Calculated properties

Mg diffusion along the Σ5 (001) twist grain boundary in fcc Al by DFT (PBEsol) (remark: the same calculation in r2SCAN missed its lab check) => ΔE$_{seg}$ (reference: most stable solute site in bulk Al, negative = segregation favored) -0.21 eV